Crystal & Space group & Case & Method & Result & measured \\
\hline
cotunnite HfO$_2$ & Pnma & -3% [010] uniaxial strain, lateral dimensions fixed & r2SCAN meta-GGA & frequency of the lowest Γ-point optical mode (negative values denote imaginary frequencies) 94.03 cm⁻¹; average high-frequency dielectric constant 5.328; long-wavelength index of refraction (isotropic average) 2.308 & unstrained HfO2 (phase not stated): electronic permittivity = 4 (from refractive index squared), refractive index = 2.08 (at 480 nm) \\
Mg2Zn3Se4Te & R3m & -2.4% uniaxial strain along [1-100] & SevenNet-l3i5 (machine-learned potential) & frequency of the lowest Γ-point optical mode (negative values denote imaginary frequencies) 26.39 cm⁻¹ & - \\
Fr2KAsH2F4 & I4/mmm & - & r2SCAN meta-GGA & frequency of the lowest Γ-point optical mode (negative values denote imaginary frequencies) -257.4 cm⁻¹; average high-frequency dielectric constant 3.126; long-wavelength index of refraction (isotropic average) 1.768; refractive index difference n$_e$ − n$_o$ 0.263 & - \\
Ba2NH & P-3m1 & - & r2SCAN meta-GGA & frequency of the lowest Γ-point optical mode (negative values denote imaginary frequencies) 75.75 cm⁻¹ & - \\
In$_2$AlAsSb$_2$ & P3m1 & +1% isotropic strain within the (0001) plane & r2SCAN meta-GGA & frequency of the lowest Γ-point optical mode (negative values denote imaginary frequencies) 26.01 cm⁻¹ & - \\
ordered Hg$_{0.25}$Zn$_{0.75}$Te & R3m & - & DFT (PBEsol) & frequency of the lowest Γ-point optical mode (negative values denote imaginary frequencies) 22.34 cm⁻¹ & - \\
ZrNbS$_3$Te & P3m1 & - & r2SCAN+rVV10 & frequency of the lowest Γ-point optical mode (negative values denote imaginary frequencies) 21.30 cm⁻¹ & - \\
lanthanum iron aluminum carbide La$_2$Fe$_2$Al$_2$C & C2/m & +0.8% isotropic strain within the (001) plane & DFT (PBEsol) & frequency of the lowest Γ-point optical mode (negative values denote imaginary frequencies) 101.3 cm⁻¹ & - \\
CsIBr6 & R-3m & on the lattice of CsICl6 & DFT (PBEsol) & frequency of the lowest Γ-point optical mode (negative values denote imaginary frequencies) -29.54 cm⁻¹ & - \\
gold vanadium telluride Au$_3$VTe$_4$ & P-43m & same cell size and shape as Ag$_3$VTe$_4$ & HISS & frequency of the lowest Γ-point optical mode (negative values denote imaginary frequencies) 36.21 cm⁻¹ & - \\
β1-Cu$_3$Al & Fm-3m & - & optPBE-vdW & frequency of the lowest Γ-point optical mode (negative values denote imaginary frequencies) 149.4 cm⁻¹ & - \\
Co4Si & I4/m & - & r2SCAN meta-GGA & frequency of the lowest Γ-point optical mode (negative values denote imaginary frequencies) 180.9 cm⁻¹ & - \\